First-principles data

[DFT (r2SCAN)] Hg2CuTi-type Mn2CoGe, -2.25% biaxial strain in the (001) plane, other dimensions held (remark: doubtful: the run may have ended in a false, metastable or unconverged electronic or spin state): near-Fermi-level density of states (DOS, window half-width ≈ 0.2 eV) = 0.690 states/eV per atom, mean Fermi velocity ⟨vF⟩ = 3.350 10⁵ m/s, spin polarisation of the electronic states near the Fermi level = -45.17 %, maximum local spin moment = 3.685 μ_B, M_orb for the most magnetic atomic species = 0.013 μ_B, strain energy per atom = 11.69 meV per atom
[vdW-DF-cx] Ni (Fm-3m), +1.5% uniaxial strain along [111]: near-Fermi-level density of states (DOS, window half-width ≈ 0.2 eV) = 1.712 states/eV per atom, mean Fermi velocity ⟨vF⟩ = 2.792 10⁵ m/s, spin polarisation of the electronic states near the Fermi level = -80.05 %, maximum local spin moment = 0.623 μ_B, strain energy per atom = 3.079 meV per atom, uniaxial stress (tension positive) = 5.926 GPa; vs experimental value: unstrained Ni (fcc, Fm-3m): ordered moment 0.6 μB (for Ni, 0 K, neutron diffraction)
[DFT-PBEsol] LaY3Co2In2 (Cm), +2% biaxial strain in the (001) plane: near-Fermi-level density of states (DOS, window half-width ≈ 0.2 eV) = 0.708 states/eV per atom, strain energy per atom = 5.519 meV per atom, mean in-plane normal stress in the tension-positive convention = 1.937 GPa
[DFT (r2SCAN)] Nb2Pd3Pt3 (Pmmm): near-Fermi-level density of states (DOS, window half-width ≈ 0.2 eV) = 0.438 states/eV per atom
[DFT-PBEsol] NbMoW5 (Cm), +3% biaxial strain in the (001) plane (remark: doubtful: it relaxed to a cell whose proportions differ from the given one's by over 8%): near-Fermi-level density of states (DOS, window half-width ≈ 0.2 eV) = 0.425 states/eV per atom, strain energy per atom = 41.22 meV per atom, mean in-plane normal stress in the tension-positive convention = 13.86 GPa
[DFT-PBEsol] Hg2ZnTe3 (Immm): near-Fermi-level density of states (DOS, window half-width ≈ 0.2 eV) = 0.524 states/eV per atom
[vdW-DF3-opt1] Ir3Si2 (P-3m1), -1% biaxial strain in the (0001) plane: near-Fermi-level density of states (DOS, window half-width ≈ 0.2 eV) = 0.210 states/eV per atom, strain energy per atom = 2.927 meV per atom, mean in-plane normal stress in the tension-positive convention = -3.217 GPa
[DFT (r2SCAN)] In4CaBi2 (C2/m): near-Fermi-level density of states (DOS, window half-width ≈ 0.2 eV) = 0.487 states/eV per atom
[DFT-PBEsol] ζ′-Au5Sn, +3% biaxial strain in the (0001) plane, other dimensions held (remark: doubtful: the k-mesh, or the interpolation on it, may be too coarse): near-Fermi-level density of states (DOS, window half-width ≈ 0.2 eV) = 0.315 states/eV per atom, strain energy per atom = 27.99 meV per atom
[vdW-DF-cx] NiAs-type zirconium monotelluride: near-Fermi-level density of states (DOS, window half-width ≈ 0.2 eV) = 0.367 states/eV per atom, ΔE relative to P-6m2 = 51.18 meV per atom
[v2-sregTM] FeCoPt2 (P4/mmm), on the lattice of MoCoPt2: near-Fermi-level density of states (DOS, window half-width ≈ 0.2 eV) = 0.439 states/eV per atom, mean Fermi velocity ⟨vF⟩ = 5.569 10⁵ m/s, spin polarisation of the electronic states near the Fermi level = -14.17 %, maximum local spin moment = 3.149 μ_B
[hybrid DFT (HSE06)] MgPd2Ag (Fm-3m): near-Fermi-level density of states (DOS, window half-width ≈ 0.2 eV) = 0.175 states/eV per atom, VRH shear modulus G = 30.07 GPa, Hill-averaged Young's modulus = 82.85 GPa, ΔE relative to P4/mmm = -2.65 meV per atom, isotropic Poisson ratio (VRH) = 0.378
[DFT (r2SCAN)] Zr2Pd2Sn (P4/mbm): near-Fermi-level density of states (DOS, window half-width ≈ 0.2 eV) = 0.460 states/eV per atom
[DFT (r2SCAN)] HfZrB2 (P4/mmm), on the lattice of HfZrC2: near-Fermi-level density of states (DOS, window half-width ≈ 0.2 eV) = 0.484 states/eV per atom, mean Fermi velocity ⟨vF⟩ = 7.414 10⁵ m/s
[LAK] PtCu2Al3 (P-3m1): near-Fermi-level density of states (DOS, window half-width ≈ 0.2 eV) = 0.202 states/eV per atom
[DFT (r2SCAN)] Pt (Fm-3m): near-Fermi-level density of states (DOS, window half-width ≈ 0.2 eV) = 1.759 states/eV per atom, mean Fermi velocity ⟨vF⟩ = 4.299 10⁵ m/s, VRH shear modulus G = 54.69 GPa, Hill-averaged Young's modulus = 153.8 GPa, single-crystal elastic constant C11 = 333.4 GPa, single-crystal elastic constant C12 = 244.4 GPa; vs experimental value: shear modulus 61 GPa (fcc, commercial purity), Young's modulus 170 GPa (fcc), C11 347 GPa (fcc), C12 250.7 GPa (fcc, 298 K)
[DFT (r2SCAN)] In3Ga2P5 (R-3m), on the lattice of In3Al2P5: near-Fermi-level density of states (DOS, window half-width ≈ 0.2 eV) = 0.448 states/eV per atom
[r2SCAN+rVV10] W2RuPd2Si4 (P3m1), on the lattice of W2RuNi2Si4: near-Fermi-level density of states (DOS, window half-width ≈ 0.2 eV) = 0.396 states/eV per atom
[DFT (r2SCAN)] Li3RhO4 (I4/mmm): near-Fermi-level density of states (DOS, window half-width ≈ 0.2 eV) = 0.494 states/eV per atom, spin polarisation of the electronic states near the Fermi level = 69.38 %, maximum local spin moment = 1.073 μ_B
[r2SCAN+rVV10] Mo2GaC MAX phase (P63/mmc), -0.75% uniaxial strain along [11-20]: near-Fermi-level density of states (DOS, window half-width ≈ 0.2 eV) = 0.533 states/eV per atom
[DFT-PBEsol] MgLa2Li3Al4 (P-4m2): near-Fermi-level density of states (DOS, window half-width ≈ 0.2 eV) = 0.815 states/eV per atom
[DFT-PBEsol] Ti3Si4Ge2 (C2): near-Fermi-level density of states (DOS, window half-width ≈ 0.2 eV) = 0.410 states/eV per atom
[DFT (r2SCAN)] CrV3P4 (Pm), -2% biaxial strain in the (001) plane (remark: doubtful: the average over energy may be far from the value at the Fermi level itself, and can even change the other way): near-Fermi-level density of states (DOS, window half-width ≈ 0.2 eV) = 0.508 states/eV per atom
[hybrid DFT (HSE06)] FeMn2Si2 (Immm), on the lattice of FeTi2Si2: near-Fermi-level density of states (DOS, window half-width ≈ 0.2 eV) = 0.385 states/eV per atom, spin polarisation of the electronic states near the Fermi level = -27.75 %, maximum local spin moment = 3.913 μ_B